First-principles data

tetragonal WRu₃ (I4/mmm)
functional: GGA-PBEsol
DOS near EF (about ±0.2 eV): 0.842 states/eV per atom
Fermi-surface average of vF: 4.973 10⁵ m/s
shear modulus (VRH average): 186.8 GPa
isotropic Young's modulus in the Voigt–Reuss–Hill (VRH) scheme: 473.2 GPa
elastic stiffness c11: 498.6 GPa
elastic stiffness c12: 266.0 GPa

tetragonal VTe₄ (P4/nbm), atomically thin sheet, 1 layer
functional: r²SCAN
DOS near EF (about ±0.2 eV): 0.155 states/eV per atom
maximum spin magnetic moment on a single atom: 1.808 μB

trigonal Hf₂NiCu₃Al₂ (P3m1)
functional: r²SCAN
DOS near EF (about ±0.2 eV): 0.370 states/eV per atom

trigonal Au₃Sb₂ (P3̄m1)
functional: r²SCAN
DOS near EF (about ±0.2 eV): 0.397 states/eV per atom

cubic Mn₂CoZn (F4̄3m)
functional: HSE06
DOS near EF (about ±0.2 eV): 0.732 states/eV per atom
spin polarization around the Fermi energy: -65.96 %
maximum spin magnetic moment on a single atom: 3.767 μB

orthorhombic TaPt (Pmma)
functional: r²SCAN
DOS near EF (about ±0.2 eV): 0.754 states/eV per atom
Fermi-surface average of vF: 4.186 10⁵ m/s

BeCu (Pm-3m), (110) surface, 15.1 Å film
functional: GGA-PBEsol
DOS near EF (about ±0.2 eV): 0.295 states/eV per atom

monoclinic Sr₂AgAl (P2₁/m)
functional: GGA-PBEsol
DOS near EF (about ±0.2 eV): 0.760 states/eV per atom

hexagonal CrGe (chromium monogermanide) (P6/mmm), (101̄0) facet, 18.6 Å film
functional: HSE06
DOS near EF (about ±0.2 eV): 0.382 states/eV per atom

cubic ScZrIrAg(110) slab (F4̄3m), 9.3 Å film
functional: r2SCAN+SOC
DOS near EF (about ±0.2 eV): 0.780 states/eV per atom

tetragonal MoRh₄(110) slab (I4/m), 12.8 Å film
functional: GGA-PBEsol
DOS near EF (about ±0.2 eV): 1.220 states/eV per atom

monoclinic La₂Rh₂Zn(001) slab (C2/c), 3.8 Å film
functional: optB88-vdW
DOS near EF (about ±0.2 eV): 0.681 states/eV per atom

tetragonal ordered Zr₀.₅Ti₁.₅Ge(100) slab (I4mm), 7.4 Å film
functional: GGA-PBEsol
DOS near EF (about ±0.2 eV): 1.443 states/eV per atom

cubic ScZrRuIr(110) slab (F4̄3m), 11.4 Å film
functional: HSE06
DOS near EF (about ±0.2 eV): 0.522 states/eV per atom

tetragonal TaRh₂(001) slab (I4₁/amd), 17.9 Å film
functional: EV93
DOS near EF (about ±0.2 eV): 0.550 states/eV per atom

TiBiSe2 (P-6m2), (11-20) surface, 7.0 Å film
functional: r²SCAN
DOS near EF (about ±0.2 eV): 0.263 states/eV per atom
spin polarization around the Fermi energy: -26.27 %
maximum spin magnetic moment on a single atom: 0.515 μB

Ti4Mo (P21/m), (001) surface, 8.0 Å film
functional: HSE06
DOS near EF (about ±0.2 eV): 1.145 states/eV per atom

FeNi2 (Cmcm)
functional: HISS
DOS near EF (about ±0.2 eV): 0.237 states/eV per atom
spin polarization around the Fermi energy: -22.69 %
maximum spin magnetic moment on a single atom: 3.472 μB

orthorhombic VW (Cmmm)
functional: HSE06
DOS near EF (about ±0.2 eV): 0.748 states/eV per atom
Fermi-surface average of vF: 5.882 10⁵ m/s

tetragonal TiPt₂Cu (P4/mmm)
functional: TM
DOS near EF (about ±0.2 eV): 0.376 states/eV per atom
Fermi-surface average of vF: 5.118 10⁵ m/s

hexagonal KCoCl₃(101̄0) slab (P6₃/mmc), 17.7 Å film
functional: GGA-PBEsol
DOS near EF (about ±0.2 eV): 0.870 states/eV per atom
spin polarization around the Fermi energy: -92.40 %
maximum spin magnetic moment on a single atom: 2.452 μB

cubic AuSb(110) slab (Fm3̄m), 10.0 Å film
functional: r²SCAN
DOS near EF (about ±0.2 eV): 0.633 states/eV per atom

monoclinic Ta₂S₃(110) slab (P2₁/m), 11.4 Å film
functional: GGA-PBEsol
DOS near EF (about ±0.2 eV): 0.420 states/eV per atom

tetragonal BaCuCrAs₂(100) slab (I4̄m2), 8.1 Å film
functional: GGA-PBEsol
DOS near EF (about ±0.2 eV): 0.409 states/eV per atom
spin polarization around the Fermi energy: 92.51 %
maximum spin magnetic moment on a single atom: 2.959 μB

tetragonal Nb₂W(001) slab (I4/mmm), 19.4 Å film
functional: r²SCAN
DOS near EF (about ±0.2 eV): 0.983 states/eV per atom

tetragonal Ce₂Pd₂Cd(100) slab (P4/mbm), 11.5 Å film
functional: GGA-PBEsol
DOS near EF (about ±0.2 eV): 3.038 states/eV per atom
spin polarization around the Fermi energy: 61.40 %
maximum spin magnetic moment on a single atom: 0.967 μB

A15 chromium(111) slab, 6.8 Å film
functional: r²SCAN
DOS near EF (about ±0.2 eV): 1.035 states/eV per atom

monoclinic VB₃ (C2/m)
functional: GGA-PBEsol
DOS near EF (about ±0.2 eV): 0.186 states/eV per atom
shear modulus (VRH average): 248.7 GPa
isotropic Young's modulus in the Voigt–Reuss–Hill (VRH) scheme: 575.2 GPa
isotropic Poisson ratio (VRH): 0.157
longitudinal sound velocity vl (polycrystalline): 11.59 km s⁻¹
vt (polycrystal): 7.393 km s⁻¹

orthorhombic Y₃Cu₂ (Cmmm)
functional: optB88-vdW
DOS near EF (about ±0.2 eV): 1.040 states/eV per atom

tetragonal Cu₈P(100) slab (I4/mmm), 7.6 Å film
functional: GGA-PBEsol
DOS near EF (about ±0.2 eV): 0.241 states/eV per atom

BaRhCu2 (R-3m), (11-20) surface, 8.5 Å film
functional: r²SCAN
DOS near EF (about ±0.2 eV): 0.515 states/eV per atom

NbMo₄, (010)-oriented slab, about 9 Å thick ({110} on the underlying cubic axes), with Re for the outermost Mo
functional: HSE06
DOS near EF (about ±0.2 eV): 0.637 states/eV per atom